the dication [Zr(C7H4O3)(H2O)6]²⁺ in water (square antiprismatic, singlet, ligand bound by 1 carboxyl O and 1 phenolic O; ligand, in any protonation state: salicylate) was studied in B3LYP-D4/C-PCM with 12 explicit outer waters, where its average Zr–O_phenol distance equals 2.057 Å, its mean Zr–O_carboxyl distance equals 2.130 Å, its Zr–water bond distance (avg.) equals 2.272 Å, its total number of HBs donated to the outer solvating waters equals 11 and its count of accepted hydrogen bonds from outer-sphere water equals 1.